DFT results

- hydroxylated α-cristobalite SiO2(101) (single silanols, 4.9 OH/nm²), band of the O-C stretch of CH3 bonded to O (the lower in wavenumber of 2 such; one mode per cell) at the reacting site after the step O-Hf(OMe)3* + H2O → O-Hf(OH)(OMe)2* + MeOH (earlier: Hf(OMe)4 monomer binds at O-H and loses OMe as MeOH), 1.6 nm² cell: PBEsol (remark: such values missed their lab check in r2SCAN+rVV10; the product may have lower forms) ω_harm 1103 cm-1